Computed values

## aqueous conversion of [Al(C6H4NO2)(H2O)4]²⁺ (octahedral, singlet, ligand bound by 1 carboxyl O and 1 ring N) to [Al(C6H5NO2)(OH)(H2O)4]²⁺ (octahedral, singlet, ligand bound by 1 carboxyl O, protonated at ring N), balanced by liquid water; ligand, in any protonation state: picolinate
LC-ωPBE-D3(BJ)/SMD//B3LYP-D4 with no outer waters results
remark: not checked against measurements
standard Gibbs energy change at 25 °C: 26.8 kJ/mol

## aqueous conversion of [In(C2H7NO)(H2O)4]³⁺ (octahedral, singlet, ligand bound by 1 alcohol OH and 1 amine N, protonated at coordinated alcohol O) to [In(C2H7NO)(H2O)5]³⁺ (octahedral, singlet, ligand bound by 1 amine N, protonated at alcohol O), balanced by liquid water; ligand, in any protonation state: ethanolamine
LC-ωPBE-D3(BJ)/SMD//B3LYP-D4 with no outer waters results
remark: not checked against measurements
standard Gibbs energy change at 25 °C: 18.2 kJ/mol

## aqueous conversion of [Si(C2O4)(OH)4]²⁻ (octahedral, singlet, ligand bound by 2 carboxyl O) to [SiO(C2O4)(OH)2]²⁻ (tetrahedral, singlet, ligand bound by 1 carboxyl O), balanced by liquid water; ligand, in any protonation state: oxalate
LC-ωPBE-D3(BJ)/SMD//B3LYP-D4 with no outer waters results
remark: not checked against measurements
standard Gibbs energy change at 25 °C: 11.4 kJ/mol

## the aqueous conversion of [FeF3(OH)(H2O)2]⁻ (distorted octahedral, sextet) to [FeF3(OH)(H2O)]⁻ (trigonal bipyramidal, sextet), balanced by liquid water
ωB97M-V/SMD//B3LYP-D4 with no outer waters results
remark: not checked against measurements
standard Gibbs energy change at 25 °C: -7.4 kJ/mol

## aqueous conversion of [Cu(C3H6NO3)(H2O)2] (distorted seesaw, singlet, ligand bound by 1 alcohol OH and 1 amine N, protonated at coordinated alcohol O) to [Cu(C3H6NO3)(H2O)3] (tetrahedral, singlet, ligand bound by 1 amine N, protonated at alcohol O), balanced by liquid water; ligand, in any protonation state: L-serinate
LC-ωPBE-D3(BJ)/SMD//B3LYP-D4 with no outer waters results
remark: not checked against measurements; a structure keeps a stray imaginary mode
standard Gibbs energy change at 25 °C: 19.0 kJ/mol

## aqueous conversion of [Zn(C2H3N3)2(H2O)4]²⁺ (octahedral, singlet, ligand bound by 2 ring N, protonated at ring N ×2) to [Zn(C2H3N3)2(H2O)3]²⁺ (trigonal bipyramidal, singlet, ligand bound by 2 ring N, protonated at ring N ×2), balanced by liquid water; ligand, in any protonation state: 1,2,4-triazole
r²SCAN-D4/SMD//B3LYP-D4 with no outer waters results
remark: not checked against measurements
standard Gibbs energy change at 25 °C: 0.9 kJ/mol

## aqueous conversion of [Ta(H3SiO4)(OH)4(H2O)] (distorted octahedral, singlet, ligand bound by 1 O, protonated at O ×3) to [Ta(H3SiO4)(OH)4] (trigonal bipyramidal, singlet, ligand bound by 1 O, protonated at O ×3), balanced by liquid water; ligand, in any protonation state: silicate
PBE0-D3(BJ)/SMD//B3LYP-D4 with no outer waters results
remark: not checked against measurements
standard Gibbs energy change at 25 °C: 14.7 kJ/mol

## the aqueous conversion of [HfCl2(OH)3(H2O)]⁻ (octahedral, singlet) to [HfCl2(OH)3]⁻ (trigonal bipyramidal, singlet), balanced by liquid water
ωB97M-V/SMD//B3LYP-D4 with no outer waters results
remark: not checked against measurements
standard Gibbs energy change at 25 °C: 21.6 kJ/mol